Simulation summary

crystal & space group & system & method & d$_{NN}$(Ag–O) at q = -2 [Å] & off-center distance of the Ag dopant, charge state -2 [Å] & d$_{NN}$(Ag–O) at q = -3 [Å] & off-center distance of the Ag dopant, charge state -3 [Å] & d$_{NN}$(Ag–O) at q = -4 [Å] & off-center distance of the Ag dopant, charge state -4 [Å] \\
\hline
ferroelectric LiTaO3 & R3c & Ag on Ta's site & r2SCAN & 2.10 & 0.04 & 2.10 & 0.01 & 2.19 & 0.19 \\